We ran CCSD(T)//PBE0-D3(BJ) on the gas-phase reaction GaMe2(CF3) → GaMe2 + CF3 (remark: not checked against measurements) and found that its enthalpy of bond dissociation at 298 K is 324.1 kJ mol⁻¹.

When the gas-phase reaction Cd(NMe2)2 → Cd(NMe2) + NMe2 is calculated with ωB97M-V//PBE0-D3(BJ) (remark: not checked against measurements), the enthalpy of bond dissociation at 298 K is 220.7 kJ mol⁻¹, the reaction free energy at 298 K and 1 bar is 164 kJ mol⁻¹, the reaction free energy at 500 K and 1 bar is 123 kJ mol⁻¹ and the reaction free energy at 700 K and 1 bar is 83 kJ mol⁻¹.

When the gas-phase reaction Te(OMe)2 → Te(OMe) + OMe is calculated with CCSD(T)//PBE0-D3(BJ) (remark: not checked against measurements), the enthalpy of bond dissociation at 298 K is 238.4 kJ mol⁻¹.

When the gas-phase reaction Ti(OH) → Ti + OH is calculated with PBE0-D3(BJ) (remark: not checked against measurements; a ground state's spin is unsure), the enthalpy of bond dissociation at 298 K is 459.4 kJ mol⁻¹ and the entropy of reaction, ΔS_rxn (T = 298 K, P = 1 bar) is 110 J/(mol K).